Simulation summary

| formula | case | theory | remark | result |
|---|---|---|---|---|
| the reaction Mo(cyclo[C(CHCH3)CHCHCHCHCH])(PhEt)* → Mo(PhEt)* + cyclo[C(CHCH3)CHCHCHCHCH]* on Mo(321) | PhEt: ethylbenzene | harmonic transition-state theory on rev-vdW-DF2 | this method missed its lab check on barriers; only an estimate, as no saddle converged | log10 of the backward rate constant in s⁻¹ (300 °C, per site at unit coverages) -8.7 |
| 4H-SiC | B_Si defect, 4H polytype, charge 0, spin 1/2, on the hexagonal site of Si, about Cs symmetry, nucleus: C with 4 Si at 1.89 Å, 2.96 Å from the atom with the most spin, mean of 2 alike | r2SCAN on HSE06 geometries | - | net spin on the atom (in its Voronoi cell) 0.051 electrons |
| amorphous Ga-Zn oxide (Ga:Zn = 5:1) | O atom (bonded to 2 Ga and 1 Zn; 2.84 Å from the defect) at an O vacancy holding one H (charge +1; as H on metal; the missing O was bonded to 3 Ga; nearest metals Ga at 2.0 Å, Ga at 2.4 Å, Ga at 2.5 Å, Ga at 3.1 Å and Zn at 3.5 Å) | r²SCAN | such values missed their lab check; a learned potential made the glass; the sign means little, as η is near 1 | quadrupole coupling C_Q of ¹⁷O -3.65 MHz; field-gradient asymmetry η 0.96 |
| α-cristobalite SiO2(101) surface with 4.9 single silanol groups per nm² | O atom (in C7H9O2Si; bonded to C and Si; accepting an H bond from O) of the adsorbed product of the step O-SiPh(OMe)2* + H2O → O-SiPh(OH)(OMe)* + MeOH (earlier: SiPh(OMe)3 binds at O-H and loses OMe as MeOH), θ = 0.61 nm⁻² | r2SCAN ΔSCF on r2SCAN+rVV10 geometries | its lab check passed, but had no case like this; the product may have lower forms | core-level O 1s binding energy (from the vacuum level of the adsorbate-free surface, calibrated to one measured line) 538.00 eV; core-level O 1s binding-energy shift (relative to the substrate's own line) 0.03 eV; initial-state part of the O 1s shift (relative to the substrate's own line) 0.06 eV; final-state (screening) part of the O 1s shift (relative to the substrate's own line) -0.03 eV |